First-principles data

Within DD-PBE0 on HSE06 geometries, a substitutional magnesium impurity at the silicon site (Mg_Si) in 3C-silicon carbide (space group F-43m, No. 216) (3C polytype, charge 0, spin 1, about C3v symmetry, nucleus: Si with 4 C at 1.84 to 1.89 Å, 1.84 Å from the atom with the most spin, mean of 3 alike) is found to have an integrated spin magnetization in the atom's Voronoi volume of 0.000 electrons. Within PBEsol on HSE06 geometries, Si on Hf's site next to Ti on Hf's site in HfO2 (space group Pca21) (charge -3, spin 3/2, about C1 symmetry, nucleus: Ti with 7 O at 2.19 to 2.40 Å, part of the defect and with the most spin) (remark: a state with opposed spins is lower; the ground state is unsure; the electron may be partly the host's own) is found to have an integrated spin magnetization in the atom's Voronoi volume of 1.479 electrons.